Σ73 (11 5 0)[001] symmetric tilt grain boundary in bcc W by r2SCAN meta-GGA → nearest-neighbor W-W distance (shortest) 2.45 Å